DFT results

## Al1 Ba2 Br1 O3 (P4/nmm, no. 129)
PBEsol results
lowest optical phonon frequency at Γ (imaginary shown as negative): 31.03 1/cm
ε_∞ (isotropic average): 4.062
long-wavelength refractive index n_∞ averaged over polarisation directions: 2.015
birefringence (n_e − n_o): -0.015

## Pb1 Y1 Zn1 (P6₃/mmc, no. 194)
PET-OMAD-S (machine-learned potential) results
lowest optical phonon frequency at Γ (imaginary shown as negative): 44.89 1/cm

## As3 Ga2 P2 Sb3 (Cm, no. 8)
SevenNet-0 (machine-learned potential) results
remark: doubtful: it relaxed to a cell whose proportions differ from the given one's by over 8%
lowest optical phonon frequency at Γ (imaginary shown as negative): 21.24 1/cm

## C2 Nb3 P2 Ti1 (P3m1, no. 156)
MACE-MPA-0 (machine-learned potential) results
lowest optical phonon frequency at Γ (imaginary shown as negative): 108.9 1/cm